Computed values

Within one-shot HSE06 on r²SCAN+rVV10 orbitals and geometries, a slab model of the monoclinic HfO2 (001) surface (P21/c, free-standing, 6 cation layers) (1 Y (on Hf) + 1 H (interstitial) per 53 Å² 2×1 cell, clean faces, dopants in the first cation layer) (remark: not checked against measurements) is found to have an incorporation energy of Y from bixbyite Y2O3 and H2O, with monoclinic HfO2 as by-product of -1.576 eV per Y.
free-standing TiO2 in the rutile structure (P42/mnm, (110) slab, thickness = 6 cation layers) (1 Y (on Ti) + 1 H (interstitial) per 38 Å² 2×1 cell, clean faces, dopants in the first cation layer) was studied in PBEsol on r²SCAN+rVV10 geometries (remark: not checked against measurements), where its solution energy (taking up bixbyite Y2O3 and H2O and giving off rutile TiO2) equals 0.141 eV per Y and its doping-induced change in the vacuum level difference (dopant-side surface minus opposite surface) equals -1.20 eV.